Computed values

| crystal | space group | system | functional | remark | result |
|---|---|---|---|---|---|
| C substituting for O near the a-HfO₂/a-InGaZnO₄ interface | - | 3.1 angstroms inside the InGaZnO₄ (amorphous) from interface 1 | HSE06 | one site in one model; a metastable level; the glass itself may hold the carrier; includes a wider rearrangement of the stack; this method missed its lab check | (+1/0) charge transition level above the a-InGaZnO₄ VBM 2.50 eV; (-1/-2) charge transition level above the a-InGaZnO₄ VBM 2.61 eV |
| CuI | F-43m, no. 216 | under [111] uniaxial tensile stress | r2SCAN | not checked against measurements; the functionals may not fail in the same way | nominal tensile strain at the stress maximum 13.8 % |
| RuCp2 adsorbed on 4H-SiC(000-1), with one H on each top C atom | - | coverage 1.02 per nm², intact | r²SCAN+rVV10 | - | closest-contact distance between adsorbate H and surface H atoms not bonded to each other 2.27 Å |
| rutile SnO2 | P42/mnm | N on O's site next to Zn on Sn's site, charge 0, spin 1/2, about C1 symmetry, nucleus: Sn with 6 O at 2.02 to 2.27 Å, 3.12 Å from the atom with the most spin | HSE06 | the isotropic part lacks core polarization | tin-119 hyperfine tensor eigenvalue with the smallest absolute value -178 MHz; intermediate-magnitude principal value of the ¹¹⁹Sn hyperfine tensor -179 MHz; A(¹¹⁹Sn) principal value (largest in magnitude) -227 MHz |
| otherwise hydrogen-terminated Ge(110) surface | - | band of the Ge-H stretch of GeH bonded to three Ge (one mode per cell) beside the reacting site before the step SiH2Cl2(g) → SiHCl2* + H* (at two bonded surface atoms (bare Ge and bare Ge)), in-plane cell area of 1.4 nm² | PBEsol | not checked against measurements | IR intensity per cell with the field normal to the surface 14 km/mol |
| aqueous cleavage of the Si-O bond of Si(C(CH3)3)(CH3)2-OSiH3 (a cluster model of a silylated oxide or low-k film) by water | - | 3 additional explicit water molecules, pure water, direct pathway without an adduct | PBE0-D3(BJ)/SMD//B3LYP-D4 | this method missed its lab check | Gibbs free energy of the reactant complex relative to the separated reactants at 25 °C 16.6 kJ mol⁻¹; ΔG_TS vs. isolated reactants (Si–O formation + Si–O scission + 4 H transfers, T = 25 °C) 159.4 kJ mol⁻¹; ΔG(separated reactants → product complex) at 25 °C 23.6 kJ mol⁻¹ |
| O vacancy near the SiO₂/Si₀.₇₅Ge₀.₂₅(110) interface, with Si₀.₇₅Ge₀.₂₅ strained to Si | - | 0.1 Å into the Si0.75Ge0.25 from interface 1, total charge +1, reaction: Si-H-Si → Si-Si + H on a nearby anion | r²SCAN + harmonic transition-state theory | one path at one site in one model; only H's modes are counted; no tunnelling; not checked against measurements | H/D KIE for the forward step at 125 °C 1.9; H/D KIE for the forward step at 400 °C 1.6 |
| the reaction HfCp2N* → HfCp2* + N* on Hf/N-terminated HfN(100) | - | - | harmonic transition-state theory on r²SCAN+rVV10//rev-vdW-DF2 | the same calculation in rev-vdW-DF2 missed its lab check on barriers; an adsorbate's ring lies on the surface, and has nearly left its metal; the barrier may be far too high, as the path may not begin at the reactant's lowest pose | lg(k_fwd/s⁻¹) at 200 °C -18.8; lg(k_fwd/s⁻¹) at 300 °C -13.4; lg(k_fwd/s⁻¹) at 400 °C -9.5 |
| monoclinic ZrO₂ | P2₁/c, no. 14 | pair made of substitutional niobium on the zirconium site and substitutional fluorine on the oxygen site, charge +1, spin 1/2, on the O site with 3 Zr at a mean 2.09 Å, about C1 symmetry, nucleus: F with 2 Zr at 2.15 to 2.28 Å and 1 Nb at 2.23 Å, part of the defect, 2.23 Å from the atom with the most spin | PBEsol on HSE06 geometries | - | spin density integrated over the atom's Voronoi cell 0.036 electrons |
| RhAl | Pm-3m | Mn migration by the vacancy mechanism, on Rh's site, paired with a vacancy of Rh | optB86b-vdW on r²SCAN geometries | not checked against measurements | E_b(solute–vacancy), with E_b > 0 for attraction -0.10 eV |
| P-4m2 phase of InAlP₂ with magnesium substituted for 6.25% of its indium atoms (6.8×10²⁰ dopants per cm³) | - | chemically ordered alloy, periodic neutral impurities, r2SCAN lattice of the undoped host, spin-orbit coupling neglected | r2SCAN | not checked against measurements | separation above the conduction band edge of the valley at 0.21 of the way from Γ to Z, undoped host 0.133 eV; variation with doping of E_c − E_CBM for the valley at 0.21 of the way from Γ to Z -0.003 eV; E_C,R − E_CBM (undoped host) 0.264 eV; change in the R-point conduction valley energy measured from the band edge due to doping 0.027 eV |
| a single Ni adatom at an A step (with a square microfacet) of Pt(111) | - | - | transition-state theory on r²SCAN+rVV10 with PBEsol's prefactor | this method missed its lab check on barriers; the slab's magnetism may be an artefact | step-edge diffusion hop rate per path along the lower side of the step at 25 °C 29 s⁻¹; step-edge diffusion hop rate per path along the lower side of the step at 100 °C 5600 s⁻¹; step-edge diffusion hop rate per path along the lower side of the step at 250 °C 2.3e+06 s⁻¹; step-edge diffusion hop rate per path along the lower side of the step at 400 °C 6.4e+07 s⁻¹ |
| V adatom on V(110) | - | - | transition-state theory on RPBE with PBEsol's prefactor | the same calculation in r2SCAN+rVV10 missed its lab check on barriers; functionals disagree on its spin; the slab's magnetism may be an artefact; only a scale, as the barrier is under 3 kT | hopping rate per path in the easiest direction at 250 °C 2.6e+11 s⁻¹; hopping rate per path in the easiest direction at 400 °C 4.4e+11 s⁻¹ |
| α-Al₂O₃ | - | substitutional palladium on the aluminum site, charge -2, spin 1/2, about C1 symmetry, nucleus: O with 3 Al at 1.80 to 1.92 Å and 1 Pd at 2.30 Å, 2.3 Å from the atom with the most spin | r²SCAN on HSE06 geometries | the sign means little, as η is near 1 | C_Q(¹⁷O) 2.01 MHz |
| Si₂CN₄ | Aea2, no. 41 | substitutional strontium on the silicon site | HSE06 | this charge state isn't settled | nearest-neighbour Sr–N distance, charge state -1 2.38 Å; magnitude of the Sr displacement from its lattice site for defect charge -1 1.32 Å; nearest-neighbour Sr–N distance, charge state -2 2.38 Å; magnitude of the Sr displacement from its lattice site for defect charge -2 1.15 Å |
| BAs (space group F-43m) doped with Sn to 2.3×10²¹ cm⁻³ (6.25% substitution of B) | - | periodic dopants in the neutral charge state, lattice vectors of the r2SCAN-relaxed undoped host, spin-orbit effects omitted | HSE06 on r²SCAN geometries | this method missed its lab check | calculated doped-minus-undoped band gap difference using the host-like band edges -0.278 eV |
| ZnCu | Pm-3m, no. 221 | cleavage fracture on (100) planes, fracture surfaces ending in Zn and Cu layers respectively, originally 1.46 Å apart | r2SCAN | - | energy per unit area to pull the two half-crystals rigidly apart by 0.15 Å 0.073 J/m2; energy per unit area to pull the two half-crystals rigidly apart by 0.3 Å 0.254 J/m2; energy per unit area to pull the two half-crystals rigidly apart by 0.45 Å 0.506 J/m2; energy per unit area to pull the two half-crystals rigidly apart by 0.6 Å 0.779 J/m2; energy per unit area to pull the two half-crystals rigidly apart by 0.7 Å 0.968 J/m2; energy per unit area to pull the two half-crystals rigidly apart by 0.8 Å 1.157 J/m2 |
| monoclinic HfO₂ | - | substitutional technetium on the hafnium site, charge +2, spin 1/2, about C1 symmetry, nucleus: O with 1 Tc at 1.99 Å and 3 Hf at 2.21 to 2.33 Å, 1.99 Å from the atom with the most spin | r²SCAN on HSE06 geometries | - | C_Q(¹⁷O) -4.77 MHz; spin density integrated over the atom's Voronoi cell 0.023 electrons |
| [Ge(C₆H₅O)(OH)₃(H₂O)] dissolved in water | - | trigonal bipyramidal, singlet, ligand bound by 1 phenolic O; ligand, in any protonation state: phenolate | B3LYP-D4/C-PCM with no outer waters | - | O–H bond length of the H with the most positive partial charge 0.972 Å; vibrational zero-point energy 420.1 kJ mol⁻¹; CN_Ge 5 |
| amorphous phase of In-Ga-Zn-O with 3:2:1 cation stoichiometry | - | Ga atom (bonded to 4 O; 3.28 Å from the defect) at an O vacancy (charge 0; the missing O was bonded to 4 In; nearest metals In at 1.7 Å, In at 2.1 Å, In at 2.1 Å, In at 2.3 Å and Ga at 3.3 Å) | LAK on r²SCAN geometries | such values missed their lab check; a learned potential made the glass | quadrupole interaction constant C_Q of the ⁷¹Ga nucleus -17.7 MHz |
| Zn₃MgSe₄ | P-43m, no. 215 | substitutional boron on the selenium site, ordered alloy | HSE06 | the host's gap may be too narrow | (3+/2+) defect level above the top of the valence band 0.95 eV; (3+/2+) defect level below the bottom of the conduction band 1.69 eV; (2+/0) defect level above the top of the valence band 1.02 eV; (2+/0) defect level below the bottom of the conduction band 1.61 eV; (0/-) defect level above the top of the valence band 1.31 eV; (0/-) defect level below the bottom of the conduction band 1.33 eV |
| YAG (Y3Al5O12) | Ia-3d | Ca on Y's site, with the pure elements as reservoirs | HSE06 | a lower state may be missing; a hybrid suits this metal reservoir poorly; not checked against measurements | energy of defect formation with the Fermi level at the gap centre 2.57 eV; ground-state defect charge for E_F − E_V = E_g/2 -1 e; charge-state +1 formation energy (E_F at the VB maximum) 4.17 eV; charge-state -1 formation energy (E_F at the VB maximum) 5.71 eV |
| an O vacancy in amorphous In-Ga oxide (In:Ga = 1:5) | - | 180-atom sample no. 6 | HSE06 (relaxed in HSE06) + transition-state theory with r²SCAN prefactors | a learned potential made the glass; not checked against measurements; corrected for the glass's own relaxation | log10 of the Arrhenius prefactor of the diffusivity in cm²/s for charge +2 between 100 and 400 °C -0.7 |
| TiAl3 | I4/mmm | Br migration by the interstitial mechanism, at rest Br takes a site of Al and pushes that atom out, at the highest saddle for diffusion in three dimensions, Br next to 4 Al and 2 Ti, host Al displaced off the lattice sites | r2SCAN | rough, from a coarse k-mesh | V_rel 32.6 Å3 |